Task: estimate the rSCAN result for MgTiZn6 (space group P4/mmm, tetragonal).
Answer: D(E) averaged from about 0.2 eV below to about 0.2 eV above E_F 0.572 states/eV per atom

Task: estimate the PET-MAD-S 1.6 (machine-learned potential) result for Al6Nb2Ni3Rh (space group I4mm, tetragonal) (at 5 GPa) (remark: without LO-TO splitting).
Answer: highest-frequency Γ mode without LO–TO splitting 386 cm⁻¹